First-principles data

silicon interstitial close to the SiO2/Si3N4 interface, d = 2.4 Å from interface 1 (a-Si3N4 side), N_2O_1Si_1 neighbour shell at q = +2, N_2Si_1 at q = -2; HISS (remark: one site in one model; includes a wider rearrangement of the stack; the defect moves or rebonds away from this site; its depth differs with its charge; the same calculation in HSE06 missed its lab check); thermodynamic charge-state transition energy (0/-2) measured from the valence band top of amorphous Si3N4 3.92 eV